DFT results

crystal; symmetry; case; method; remark; result
Sr₃Si₅; #157; -; optB88-vdW; -; DOS near EF (about ±0.4 eV) 0.324 states/eV per atom
LiGaMn₂O₆; #146; neutral oxygen vacancy (V_O) (site 1 of 2), 40-atom supercell, elemental reference states; HSE06; doubtful: it includes the strain energy of another functional's geometry; energy of formation 2.82 eV
Mg₂TaN₃(110); #15; 14.9 Å thick film; HSE06; -; electron affinity (EA) 1.92 eV
PbSnS₂; #14; nanosheet, 1 ML; BEEF-vdW; -; calculated minimum direct band gap 1.641 eV